Simulation summary

According to r²SCAN, monoclinic Li₂MgNi₂O₅ [Cm, monoclinic] has a density of 4.63 g/cm^3, a cohesive energy of 4.65 eV per atom and an electronic density of states at the Fermi level N(EF) of 0.183 per eV per atom. At the G₀W₀@r2SCAN level, rhombohedral ordered Ba₀.₈Ca₀.₂S [R-3m, rhombohedral] shows a computed Eg,dir − Eg (G0W0, no excitonic effects) of 0.29 eV. According to r2SCAN+rVV10, monoclinic Cs₂GeN₂ [C2/m, monoclinic] (spin-paired calculation) has a computed smallest valence-to-conduction band separation at the same k-point of 2.11 eV. According to r²SCAN, RbHg3Te [P-6m2] has an atomic volume of 35.6 A^3/atom.